DFT results

[collision-limit rate theory on ωB97M-V//ωB97X-D3(BJ)] the gas-phase protolysis Cu(iPr-amd) + CH3CH(CH3)OH → Cu(CH3CH(CH3)O) + HiPr-amd, HiPr-amd: N,N'-diisopropylacetamidine, iPr-amd: N,N'-diisopropylacetamidinate (remark: this method missed its lab check on rates; no saddle was found, and the real rate may be far lower; the pair may be trapped as a complex): log10 rate constant (upper bound, cm3 molecule-1 s-1, 100 °C, high-P limit) = -16.3, log10 rate constant (upper bound, cm3 molecule-1 s-1, 200 °C, high-P limit) = -14.7, log10 rate constant (upper bound, cm3 molecule-1 s-1, 300 °C, high-P limit) = -13.7, log10 rate constant (upper bound, cm3 molecule-1 s-1, 400 °C, high-P limit) = -13.0
[collision theory for hard spheres 5 Å across] vapor-phase ligand metathesis of WH2F4 with BH3 giving WH3F3 and BH2F (remark: not checked against measurements; no saddle was found, and the real rate may be far lower): log10 rate constant (upper bound, cm3 molecule-1 s-1, 100 °C, high-P limit) = -9.2, log10 rate constant (upper bound, cm3 molecule-1 s-1, 200 °C, high-P limit) = -9.2, log10 rate constant (upper bound, cm3 molecule-1 s-1, 300 °C, high-P limit) = -9.1, log10 rate constant (upper bound, cm3 molecule-1 s-1, 400 °C, high-P limit) = -9.1
[collision theory for hard spheres 5 Å across] the gas-phase oxidative addition Rh(EtCp)(CO) + HBr → RhH(EtCp)Br(CO) (remark: not checked against measurements; no saddle was found, and the real rate may be far lower; may be far slower at low pressure): log10 rate constant (upper bound, cm3 molecule-1 s-1, 100 °C, high-P limit) = -9.5, log10 rate constant (upper bound, cm3 molecule-1 s-1, 200 °C, high-P limit) = -9.5, log10 rate constant (upper bound, cm3 molecule-1 s-1, 300 °C, high-P limit) = -9.4, log10 rate constant (upper bound, cm3 molecule-1 s-1, 400 °C, high-P limit) = -9.4
[collision-limit rate theory on PW6B95-D3(BJ)//ωB97X-D3(BJ)] gas-phase protonolysis CoCl2 + HN(CH3)2 → Co(N(CH3)2)Cl + HCl (remark: the same calculation in ωB97M-V missed its lab check on rates; no saddle was found, and the real rate may be far lower; the pair may be trapped as a complex): log10 rate constant (upper bound, cm3 molecule-1 s-1, 100 °C, high-P limit) = -20.0, log10 rate constant (upper bound, cm3 molecule-1 s-1, 200 °C, high-P limit) = -17.7, log10 rate constant (upper bound, cm3 molecule-1 s-1, 300 °C, high-P limit) = -16.1, log10 rate constant (upper bound, cm3 molecule-1 s-1, 400 °C, high-P limit) = -15.0
[collision-limit rate theory on PW6B95-D3(BJ)//ωB97X-D3(BJ)] vapor-phase ligand metathesis of Co(CH2CHCH2)(CO)3 with AlI3 giving CoI(CO)3 and Al(CH2CHCH2)I2 (remark: not checked against measurements; no saddle was found, and the real rate may be far lower; needs a change of spin, so may be far slower; another path, which needs no crossing of spins, may set the rate): upper limit of log10 of the reaction rate constant in cm³ per molecule per second (S = 1 pathway, 100 °C, P → ∞) = -10.1, upper limit of log10 of the reaction rate constant in cm³ per molecule per second (S = 1 pathway, 200 °C, P → ∞) = -9.8, upper limit of log10 of the reaction rate constant in cm³ per molecule per second (S = 1 pathway, 300 °C, P → ∞) = -9.7, upper limit of log10 of the reaction rate constant in cm³ per molecule per second (S = 1 pathway, 400 °C, P → ∞) = -9.6
[collision theory for hard spheres 5 Å across] vapor-phase ligand metathesis of W(CH3)Cl4 with Al(CH3)3 giving W(CH3)2Cl3 and Al(CH3)2Cl (remark: not checked against measurements; no saddle was found, and the real rate may be far lower): log10 rate constant (upper bound, cm3 molecule-1 s-1, 100 °C, high-P limit) = -9.5, log10 rate constant (upper bound, cm3 molecule-1 s-1, 200 °C, high-P limit) = -9.5, log10 rate constant (upper bound, cm3 molecule-1 s-1, 300 °C, high-P limit) = -9.5, log10 rate constant (upper bound, cm3 molecule-1 s-1, 400 °C, high-P limit) = -9.4
[collision-limit rate theory on PBE0-D3(BJ)//ωB97X-D3(BJ)] the gas-phase ligand exchange YCl3 + Al(N(CH3)2)3 → Y(N(CH3)2)Cl2 + Al(N(CH3)2)2Cl (remark: not checked against measurements; no saddle was found, and the real rate may be far lower; the pair may be trapped as a complex): log10 rate constant (upper bound, cm3 molecule-1 s-1, 100 °C, high-P limit) = -11.3, log10 rate constant (upper bound, cm3 molecule-1 s-1, 200 °C, high-P limit) = -10.7, log10 rate constant (upper bound, cm3 molecule-1 s-1, 300 °C, high-P limit) = -10.3, log10 rate constant (upper bound, cm3 molecule-1 s-1, 400 °C, high-P limit) = -10.0
[collision-limit rate theory on r2SCAN-D4//ωB97X-D3(BJ)] the gas-phase ligand exchange HfF4 + In(CH3)3 → Hf(CH3)F3 + In(CH3)2F (remark: not checked against measurements; no saddle was found, and the real rate may be far lower): log10 rate constant (upper bound, cm3 molecule-1 s-1, 100 °C, high-P limit) = -21.7, log10 rate constant (upper bound, cm3 molecule-1 s-1, 200 °C, high-P limit) = -18.9, log10 rate constant (upper bound, cm3 molecule-1 s-1, 300 °C, high-P limit) = -17.2, log10 rate constant (upper bound, cm3 molecule-1 s-1, 400 °C, high-P limit) = -15.9
[collision-limit rate theory on PBE0-D3(BJ)//ωB97X-D3(BJ)] vapor-phase ligand metathesis of ScHBr2 with BH3 giving ScH2Br and BH2Br (remark: not checked against measurements; no saddle was found, and the real rate may be far lower; the pair may be trapped as a complex): log10 rate constant (upper bound, cm3 molecule-1 s-1, 100 °C, high-P limit) = -28.0, log10 rate constant (upper bound, cm3 molecule-1 s-1, 200 °C, high-P limit) = -23.8, log10 rate constant (upper bound, cm3 molecule-1 s-1, 300 °C, high-P limit) = -21.1, log10 rate constant (upper bound, cm3 molecule-1 s-1, 400 °C, high-P limit) = -19.2
[collision-limit rate theory on r2SCAN-D4//ωB97X-D3(BJ)] reaction of Ta(OH)3F2 with H2O to form Ta(OH)4F and HF in the gas phase (remark: the same calculation in ωB97M-V missed its lab check on rates; no saddle was found, and the real rate may be far lower): log10 rate constant (upper bound, cm3 molecule-1 s-1, 100 °C, high-P limit) = -15.9, log10 rate constant (upper bound, cm3 molecule-1 s-1, 200 °C, high-P limit) = -14.6, log10 rate constant (upper bound, cm3 molecule-1 s-1, 300 °C, high-P limit) = -13.8, log10 rate constant (upper bound, cm3 molecule-1 s-1, 400 °C, high-P limit) = -13.1
[collision theory for hard spheres 5 Å across] the gas-phase oxidative addition TaHCp2 + HI → TaH2Cp2I (remark: not checked against measurements; no saddle was found, and the real rate may be far lower; needs a change of spin, so may be far slower; may be far slower at low pressure): log10 of the upper limit to the high-pressure rate constant (cm³ molecule⁻¹ s⁻¹) for the singlet pathway at 100 °C = -9.6, log10 of the upper limit to the high-pressure rate constant (cm³ molecule⁻¹ s⁻¹) for the singlet pathway at 200 °C = -9.6, log10 of the upper limit to the high-pressure rate constant (cm³ molecule⁻¹ s⁻¹) for the singlet pathway at 300 °C = -9.5, log10 of the upper limit to the high-pressure rate constant (cm³ molecule⁻¹ s⁻¹) for the singlet pathway at 400 °C = -9.5
[collision-limit rate theory on PW6B95-D3(BJ)//ωB97X-D3(BJ)] gas-phase ligand exchange Ti(N(CH3)2)2Cl2 + AlCl3 → Ti(N(CH3)2)Cl3 + Al(N(CH3)2)Cl2 (remark: not checked against measurements; no saddle was found, and the real rate may be far lower; the pair may be trapped as a complex): log10 rate constant (upper bound, cm3 molecule-1 s-1, 100 °C, high-P limit) = -9.9, log10 rate constant (upper bound, cm3 molecule-1 s-1, 200 °C, high-P limit) = -9.8, log10 rate constant (upper bound, cm3 molecule-1 s-1, 300 °C, high-P limit) = -9.8, log10 rate constant (upper bound, cm3 molecule-1 s-1, 400 °C, high-P limit) = -9.7
[collision-limit rate theory on r2SCAN-D4//ωB97X-D3(BJ)] gas-phase protolysis Cu(P(CH3)3)(acac) + N2H4 → Cu(P(CH3)3)(NH2NH) + Hacac, Hacac: acetylacetone (enol), acac: acetylacetonate (remark: the same calculation in ωB97M-V missed its lab check on rates; no saddle was found, and the real rate may be far lower): log10 rate constant (upper bound, cm3 molecule-1 s-1, 100 °C, high-P limit) = -24.2, log10 rate constant (upper bound, cm3 molecule-1 s-1, 200 °C, high-P limit) = -20.8, log10 rate constant (upper bound, cm3 molecule-1 s-1, 300 °C, high-P limit) = -18.5, log10 rate constant (upper bound, cm3 molecule-1 s-1, 400 °C, high-P limit) = -16.9
[collision-limit rate theory on r2SCAN-D4//ωB97X-D3(BJ)] gas-phase abstraction SiH(N(CH3)2)3 + Br → SiH(N(CH2)(CH3))(N(CH3)2)2 + HBr (remark: no saddle was found, and the real rate may be far lower): log10 rate constant (upper bound, cm3 molecule-1 s-1, 100 °C, high-P limit) = -9.5, log10 rate constant (upper bound, cm3 molecule-1 s-1, 200 °C, high-P limit) = -9.5, log10 rate constant (upper bound, cm3 molecule-1 s-1, 300 °C, high-P limit) = -9.4, log10 rate constant (upper bound, cm3 molecule-1 s-1, 400 °C, high-P limit) = -9.4
[collision-limit rate theory on ωB97M-V//ωB97X-D3(BJ)] the gas-phase protolysis Ru(acac)2(CO)2 + CH3CH(CH3)OH → Ru(CH3CH(CH3)O)(acac)(CO)2 + Hacac, Hacac: acetylacetone (enol), acac: acetylacetonate (remark: this method missed its lab check on rates; no saddle was found, and the real rate may be far lower): log10 rate constant (upper bound, cm3 molecule-1 s-1, 100 °C, high-P limit) = -29.1, log10 rate constant (upper bound, cm3 molecule-1 s-1, 200 °C, high-P limit) = -24.7, log10 rate constant (upper bound, cm3 molecule-1 s-1, 300 °C, high-P limit) = -21.9, log10 rate constant (upper bound, cm3 molecule-1 s-1, 400 °C, high-P limit) = -19.9